- AsH3 adsorbed on GaN(0001), with OH on three in four of the top Ga atoms and H2O on the rest, coverage 0.95 per nm², intact: rev-vdW-DF2//r2SCAN+rVV10 (remark: not checked against measurements; the slab has an unscreened polarization field; the surface is metastable, as it has a lower form) adsorption energy (negative if bound) -0.18 eV
- Al(CH₃)₃(ads) → Al(CH₃)₂(ads) + CH₃(ads) on RuAl(100) (Al termination, F precoverage 14.9 nm⁻²), 1.07 nm² cell: harmonic transition-state theory on rev-vdW-DF2 (remark: this method missed its lab check on clean surfaces' barriers; the surface itself rearranges; any barrier to entering the layer is left out) log10 of the reactive sticking coefficient at 300 °C, neglecting site blocking by the layer -4.5
- zinc monoselenide (ZnSe), indium incorporated on the zinc sublattice paired with a vacancy on the selenium sublattice (In_Zn–V_Se), charge -1, atom: Zn with 1 Zn at 2.48 Å and 3 Se at 2.51 to 2.90 Å, 2.0 Å from the defect: r2SCAN ΔSCF (remark: such values missed their lab check, which had only other elements) binding-energy shift of the Zn 2p photoemission peak from its position in the defect-free material -0.75 eV, initial-state contribution to the Zn 2p core-level shift relative to the perfect crystal -0.52 eV, final-state term of the Zn 2p CLS (referenced to the defect-free bulk) -0.23 eV
- cubic SiC (3C, F-43m) with 3.12% of the silicon atoms replaced by oxygen (1.5×10²¹ cm⁻³), periodic array of neutral dopants, at the undoped r2SCAN lattice, site symmetry mm2, no spin-orbit coupling: LAK on r2SCAN geometries (remark: not checked against measurements) electron–dopant coupling strength (RMS matrix element × cell volume, Δk = 1.44 Å⁻¹, 0.00 eV from the CB edge) 27 eV Å³